DFT results

According to r²SCAN, a neutral aluminum-site vacancy (V_Al) in AlTi2C (space group R-3m, #166) (relative to the pure elements, supercell of 28 atoms) has a formation energy E_f of 2.33 eV.
At the HSE level, a neutral La vacancy in LaYBC2 (space group I4mm) (25-atom cell, from the pure elements) (remark: doubtful: it includes the strain energy of another functional's geometry) shows a formation energy E_f of 3.18 eV.
At the GGA-PBEsol level, a neutral nitrogen self-interstitial (N_i) in InSc2Y3N6 (space group P-3m1, #164) (relative to the pure elements, supercell of 36 atoms) shows a formation energy E_f of 2.29 eV.
According to HSE, a neutral rhodium-site vacancy (V_Rh) (9-fold site) in SnRhHf (space group P-62c, #190) (relative to the pure elements, supercell of 36 atoms) (remark: doubtful: it includes the strain energy of another functional's geometry) has a formation energy E_f of 2.68 eV.
According to GGA-PBEsol, neutral antisite nickel on the silicon sublattice (Ni_Si) (8-fold site) in NiCo4Si5 (space group P4/m, #83) (relative to the pure elements, supercell of 30 atoms) has a formation energy E_f of -0.80 eV.
At the GGA-PBEsol level, a neutral gold-site vacancy (V_Au) (next to 8 Au and 4 Cu) in CuAu4 (space group I4/mmm, #139) (25-atom simulation cell, Au-rich chemical potentials) shows a formation energy E_f of 1.02 eV.
According to r2SCAN+SOC, neutral antisite aluminum on the silver sublattice (Al_Ag) (site 1 of 3) in AlGa3Ag4Ba2 (space group C222, #21) (relative to the pure elements, supercell of 30 atoms) (remark: doubtful: it includes the strain energy of another functional's geometry) has a formation energy E_f of -0.53 eV.
According to HSE, neutral antisite aluminum on the gallium sublattice (Al_Ga) (site 2 of 3) in Al3Ga3P5Sb (space group P3m1, #156) (relative to the pure elements, supercell of 36 atoms) (remark: doubtful: it includes the strain energy of another functional's geometry) has a formation energy E_f of -0.13 eV.